At the DFT (PBEsol) level, orthorhombic GaAl2Bi3 in No. 44 shows a lowest optical phonon frequency at Γ (imaginary shown as negative) of 37.43 cm⁻¹, a directionally averaged lattice thermal conductivity κL at 300 K of 13.26 W m-1 K-1 and a lattice thermal conductivity (κxx + κyy + κzz)/3 at 300 K with one isotope per element of 13.29 W m-1 K-1. According to DFT (PBEsol), tetragonal TaP (tantalum monophosphide) in No. 109 (-1.6% biaxial strain in the (001) plane) has a lowest optical phonon frequency at Γ (imaginary shown as negative) of 145.2 cm⁻¹. According to HSE06 hybrid DFT, rhombohedral BaCa2SeO6 in No. 148 (+2% biaxial strain in the (0001) plane) has a lowest optical phonon frequency at Γ (imaginary shown as negative) of 90.36 cm⁻¹. At the r2SCAN meta-GGA level, RbNaZnF6 in P312 (remark: doubtful: a missing or small moment may come from starting with too little spin, or none) shows a lowest optical phonon frequency at Γ (imaginary shown as negative) of 16.16 cm⁻¹. At the r2SCAN meta-GGA level, 3R delafossite YCuO2 (+1% uniaxial strain along [11-20]) shows a lowest optical phonon frequency at Γ (imaginary shown as negative) of 126.1 cm⁻¹, a direction-averaged optical dielectric constant of 4.626 and a static refractive index n(0) averaged over directions of 2.151. At the HSE06 hybrid DFT level, hexagonal Sn2CGe in No. 186 shows a lowest optical phonon frequency at Γ (imaginary shown as negative) of 40.60 cm⁻¹. At the DFT (PBEsol) level, trigonal Pt9MgAl2 in No. 164 shows a lowest optical phonon frequency at Γ (imaginary shown as negative) of 43.18 cm⁻¹. According to Stillinger-Weber (force field), orthorhombic CdHgZnSe3 in No. 25 has a lowest optical phonon frequency at Γ (imaginary shown as negative) of 39.76 cm⁻¹. At the DFT (PBEsol) level, trigonal W3MoC2Si2 in No. 156 shows a lowest optical phonon frequency at Γ (imaginary shown as negative) of 64.48 cm⁻¹. According to PET-OMAD-S (machine-learned potential), tetragonal InB2N2P in No. 119 has a lowest optical phonon frequency at Γ (imaginary shown as negative) of 159.0 cm⁻¹. At the PET-OMat-S (machine-learned potential) level, Ba2TeCl2 in P-3m1 shows a lowest optical phonon frequency at Γ (imaginary shown as negative) of 57.36 cm⁻¹, a directionally averaged lattice thermal conductivity κL at 300 K of 1.858 W m-1 K-1, a lattice thermal conductivity perpendicular to the c axis at 300 K of 1.876 W m-1 K-1, a lattice thermal conductivity κL along c at 300 K of 1.822 W m-1 K-1 and a lattice thermal conductivity (κxx + κyy + κzz)/3 at 300 K with one isotope per element of 1.867 W m-1 K-1. At the r2SCAN meta-GGA level, Ba5In in P4/mmm (-1.2% biaxial strain in the (100) plane) shows a lowest optical phonon frequency at Γ (imaginary shown as negative) of 19.74 cm⁻¹. According to HSE06+D3, monoclinic BiSbTe2Br2 in No. 6 (on the lattice of BiSbTe2I2) has a lowest optical phonon frequency at Γ (imaginary shown as negative) of 42.42 cm⁻¹. According to optB88-vdW, tetragonal NbRh in No. 123 has a lowest optical phonon frequency at Γ (imaginary shown as negative) of 146.7 cm⁻¹. At the DFT (PBEsol) level, tetragonal CaY2Ag2Au in No. 107 shows a lowest optical phonon frequency at Γ (imaginary shown as negative) of 29.43 cm⁻¹. According to PET-MAD-S 1.6 (machine-learned potential), Y6Zn2AlIn3 in I4mm has a lowest optical phonon frequency at Γ (imaginary shown as negative) of 61.27 cm⁻¹. At the r2SCAN meta-GGA level, tetragonal LaAg2Al2 in No. 139 (+0.75% biaxial strain in the (110) plane) shows a lowest optical phonon frequency at Γ (imaginary shown as negative) of 61.50 cm⁻¹. At the rVV10 level, trigonal TiPtS2Se2 in No. 164 (at 1.5 GPa) shows a lowest optical phonon frequency at Γ (imaginary shown as negative) of 39.32 cm⁻¹. According to DFT (PBEsol), rock-salt cadmium monoxide (-1.6% uniaxial strain along [001]) has a lowest optical phonon frequency at Γ (imaginary shown as negative) of 235.4 cm⁻¹. According to vdW-DF2, rhombohedral CIN in No. 160 (at 1 GPa) has a lowest optical phonon frequency at Γ (imaginary shown as negative) of 143.2 cm⁻¹. At the r2SCAN+rVV10 level, SnSb2S2Te2 in R3m (+2.4% uniaxial strain along [1-100], other dimensions held) shows a lowest optical phonon frequency at Γ (imaginary shown as negative) of 25.61 cm⁻¹. According to DFT-LDA, trigonal BiTeF in No. 156 (+1.6% uniaxial strain along [11-20], other dimensions held) (remark: doubtful: it relaxed to a cell whose proportions differ from the given one's by over 8%) has a lowest optical phonon frequency at Γ (imaginary shown as negative) of 95.69 cm⁻¹. At the SevenNet-l3i5+D3(BJ) (machine-learned potential) level, monoclinic SO3 (sulfur(VI) oxide) in No. 14 (+1.5% biaxial strain in the (001) plane) shows a lowest optical phonon frequency at Γ (imaginary shown as negative) of 33.72 cm⁻¹. According to DFT (PBEsol), Ta5Pt in C2/m (+1.5% biaxial strain in the (100) plane) has a lowest optical phonon frequency at Γ (imaginary shown as negative) of 98.72 cm⁻¹. According to SevenNet-0 (machine-learned potential), tetragonal Nb4Ni4SiGe3 in No. 107 (-0.75% uniaxial strain along [110]) has a lowest optical phonon frequency at Γ (imaginary shown as negative) of 55.27 cm⁻¹. At the r2SCAN meta-GGA level, orthorhombic Hf3Ti2In in No. 65 (at 1.5 GPa) shows a lowest optical phonon frequency at Γ (imaginary shown as negative) of 100.2 cm⁻¹. According to PET-OMAD-S (machine-learned potential), trigonal InGaN2 in No. 156 (-3% uniaxial strain along [0001], other dimensions held) has a lowest optical phonon frequency at Γ (imaginary shown as negative) of 100.7 cm⁻¹. At the r2SCAN meta-GGA level, orthorhombic Pd5Ag3 in No. 65 (+0.8% uniaxial strain along [010]) shows a lowest optical phonon frequency at Γ (imaginary shown as negative) of 86.92 cm⁻¹. At the r2SCAN meta-GGA level, rhombohedral ScGa2Al2N5 in No. 160 (+1% biaxial strain in the (0001) plane, other dimensions held) shows a lowest optical phonon frequency at Γ (imaginary shown as negative) of 69.76 cm⁻¹. According to r2SCAN meta-GGA, trigonal BaNiZnCl6 in No. 149 has a lowest optical phonon frequency at Γ (imaginary shown as negative) of 58.63 cm⁻¹. At the r2SCAN meta-GGA level, tetragonal YCrSi in No. 129 (remark: not the ground state; doubtful) shows a lowest optical phonon frequency at Γ (imaginary shown as negative) of 77.53 cm⁻¹. According to DFT (PBEsol), monoclinic SrCa2Al2As4 in No. 12 has a lowest optical phonon frequency at Γ (imaginary shown as negative) of 79.51 cm⁻¹.